Computed values

1. (110) tetragonal Sc2MoMn surface (#99), 8.5 Å thick layer: hybrid DFT (HSE06) theoretical VBM–CBM gap 0.0 eV
2. rhombohedral MgTi2O4 (#160), S incorporated on the O sublattice (S_O) (site 4 of 4), substitution level 1/16: hybrid DFT (HSE06) (remark: doubtful: the cells may differ in a second way, such as a distortion that only some of them made, so their differences needn't come from the stated change) N(E) within ~0.4 eV of EF 0.141 states/eV per atom
3. orthorhombic Nb6Ta5Ti (#71): MACE-MPA-0 (machine-learned potential) GH 17.83 GPa, Hill Young's modulus EH 51.59 GPa, largest normal-mode wavenumber at the simulation cell's Brillouin-zone center 188.6 cm⁻¹, polycrystalline Poisson's ratio ν (Hill average) 0.446, aggregate compressional wave velocity VP 3.998 km/s, transverse acoustic velocity vT in polycrystalline form 1.245 km/s
4. cubic ZrNi4Cu (#216), neutral antisite Cu on the Zr sublattice (Cu_Zr), cell size N_atoms = 24: BLYP N(E) within ~0.4 eV of EF 0.900 states/eV per atom